DFT results

A Sb-for-Bi substitution (Sb_Bi) in CaScBi2 (space group R-3m, no. 166) (substitution level 1/14) was studied in HSE06, where its mean density of states in a window of roughly ±0.4 eV centred on E_F equals 0.442 states/eV per atom. Within PBEsol, MoSi2-type Ti2Pd (space group I4/mmm) is found to have an E_f of -0.46 eV atom⁻¹. A Mo-for-Zr substitution (Mo_Zr) in ordered Hf0.5Zr0.5N (space group P-6m2, no. 187) (substitution level 1/9) was studied in r²SCAN, where its mean density of states in a window of roughly ±0.4 eV centred on E_F equals 0.264 states/eV per atom. The (110) face of Ru2Rh2NiAl5 (space group P4mm, no. 99) (slab thickness = 4.2 Å) was studied in HSE06 (remark: doubtful: it includes the strain energy of another functional's geometry), where its E_surf equals 2.41 J m-2. Within HSE06, NaLiPbGeCl6 (space group R3, no. 146) is found to have an E_f of -1.36 eV atom⁻¹. Neutral Al on the Sb site (Al_Sb) (site 7 of 7) in ordered Ga0.875Al0.125As0.125Sb0.875 (space group R3m, no. 160) (48-atom simulation cell) was studied in r²SCAN, where its average outward relaxation of the first-neighbor shell around the defect equals -0.128 angstrom and its maximum host-atom displacement equals 0.134 angstrom. SrAu2Sn2 (space group P2_1/m, no. 11) was studied in PET-OMat-S (machine-learned potential), where its Voigt–Reuss–Hill shear modulus equals 11.50 GPa, its E_VRH equals 32.39 GPa, its Poisson's ratio (Hill) equals 0.408, its longitudinal acoustic velocity (polycrystalline average) equals 2.837 km/s, its polycrystalline transverse sound velocity equals 1.120 km/s and its Debye characteristic temperature from elastic data equals 127.5 K. Within LDA, an Au-for-vanadium substitution (Au_V) (12-fold site) in V5Se4 (space group I4/m, no. 87) (substitution level 1/15) is found to have a mean density of states in a window of roughly ±0.4 eV centred on E_F of 0.846 states/eV per atom.